Simulation summary

rev-vdW-DF2//r2SCAN+rVV10 predicts that the reaction [C4H9S]* + Ru(C6H6)(chd) → [C4H9S]Ru(C6H6)* + chd (Ru(C6H6)(chd) = (benzene)(1,3-cyclohexadiene)ruthenium) at a full inhibitor layer of butanethiol (bound by BuSH → C4H9S* + ½ H2; 6.1 per nm²), less one molecule per cell, on clean (111) facet of Cu (1.48 nm² surface unit cell) (remark: not checked against measurements; from a constrained structure, not a true saddle; its electronic state is in doubt) has an E_TS − E(separated reactants) of 4.01 eV and a ΔE‡ (from the adsorbed state) of 4.52 eV.
r2SCAN+rVV10 gives the reaction Al(iBu)3 → C12H26Al* + H* (by C-H scission; Al(iBu)3 = triisobutylaluminium) at a full inhibitor layer of aniline (bound by aniline → C6H6N* + ½ H2; 2.7 per nm²) on clean (110) facet of W (1.48 nm² surface unit cell) (remark: not checked against measurements) an E_TS − E(separated reactants) of 0.31 eV, a ΔE‡ (from the adsorbed state) of 1.77 eV, an E_TS(inhibited) − E_TS(uninhibited), each at its best site of 3.00 eV and a reaction energy to the adsorbed products, relative to the separated reactants of -0.58 eV.
rev-vdW-DF2//r2SCAN+rVV10 predicts that the reaction [C6H5O]* + Ru(EtCp)2 → EtCp* + [C6H5O]Ru(EtCp) (Ru(EtCp)2 = bis(ethylcyclopentadienyl)ruthenium) at a full inhibitor layer of phenol (bound by phenol → C6H5O* + H*; 1.7 per nm²) on amorphous Si3N4 surface with 4.3 NH2 nm⁻² and 4.3 NH nm⁻² (1.16 nm² surface unit cell) (remark: not checked against measurements; from a constrained structure, not a true saddle; its edge-sharing tetrahedra may be unusually reactive; one patch of a glass that a learned potential made; the slab has a lower form) has an E_TS − E(separated reactants) of 4.52 eV and a ΔE‡ (from the adsorbed state) of 5.48 eV.
HSE06-D3(BJ)//r2SCAN+rVV10 predicts that the reaction O-H* + HfCl4 → O-HfCl3* + HCl at a full inhibitor layer of FC6H4NH2 (bound by FC6H4NH2 + OH* → C6H5NF* + H2O; 3.3 per nm²), less one molecule per cell, on amorphous HfO2 with 6.7×10¹⁴ OH/cm² (1.19 nm² surface unit cell) (remark: not checked against measurements; one patch of a glass that a learned potential made) has an E_TS − E(separated reactants) of -1.22 eV, a ΔE‡ (from the adsorbed state) of 1.80 eV, an E_TS(inhibited) − E_TS(uninhibited), each at its best site of 0.54 eV, a reaction energy to the adsorbed products, relative to the separated reactants of -1.56 eV and a reaction energy between isolated reactants and isolated products of -1.48 eV.
rev-vdW-DF2//r2SCAN+rVV10 gives the reaction Ru(tmm)(CO)3 → C7H5O3Ru* + H* (by C-H scission; Ru(tmm)(CO)3 = tricarbonyl(trimethylenemethane)ruthenium) at a full inhibitor layer of 1-octanethiol (bound by OctSH → C8H17S* + ½ H2; 5.7 per nm²), less one molecule per cell, on clean (0001) facet of Ru (1.57 nm² surface unit cell) (remark: not checked against measurements; a higher saddle may lie on the way; the inhibitors move aside, over an unknown barrier; the reference layer relaxed to a lower form; the top may be a constrained point on the way into the layer) an E_TS − E(separated reactants) of 1.27 eV and an E_TS(inhibited) − E_TS(uninhibited), each at its best site of 4.31 eV.
optB88-vdW//r2SCAN+rVV10 gives the reaction O-[C4H12NSi]* + WCl5 → O-WCl4* + [C4H12NSi]Cl at a full inhibitor layer of bis(dimethylamino)dimethylsilane (bound by SiMe2(NMe2)2 + H* → SiC4H12N* + C2H7N; 1.8 per nm²) on amorphous Al2O3 with 7.2×10¹⁴ OH/cm² (1.11 nm² surface unit cell) (remark: not checked against measurements; from a constrained structure, not a true saddle; one patch of a glass that a learned potential made; the slab has a lower form; the true top may be higher) an E_TS − E(separated reactants) of -0.63 eV.
rev-vdW-DF2//r2SCAN+rVV10 predicts that the reaction O-[C3H9Si]* + AlHMe2 → O-AlHMe* + [C3H9Si]Me (AlHMe2 = hydridodimethylaluminium) at a full inhibitor layer of (dimethylamino)trimethylsilane (bound by SiMe3(NMe2) + H* → SiC3H9* + C2H7N; 2.8 per nm²) on amorphous SiO2 with 4.1×10¹⁴ OH/cm² (1.45 nm² surface unit cell) (remark: not checked against measurements; one patch of a glass that a learned potential made; the slab has a lower form) has an E_TS − E(separated reactants) of 0.71 eV, a ΔE‡ (from the adsorbed state) of 1.24 eV, a reaction energy to the adsorbed products, relative to the separated reactants of -0.49 eV and a reaction energy between isolated reactants and isolated products of -1.04 eV.
rev-vdW-DF2//r2SCAN+rVV10 predicts that the reaction O-H* + HfCl4 → O-HfCl3* + HCl at a full inhibitor layer of 3-hexyne (bound by hexyne + H* → C6H11*; 2.8 per nm²) on Cu2O(100) with a bridging OH density of 5.6 nm⁻², as a model of the native oxide on Cu (1.43 nm² surface unit cell) (remark: not checked against measurements; a higher saddle may lie on the way; an unconfirmed saddle) has an E_TS − E(separated reactants) of -0.07 eV, a ΔE‡ (from the adsorbed state) of 0.76 eV and an E_TS(inhibited) − E_TS(uninhibited), each at its best site of 0.45 eV.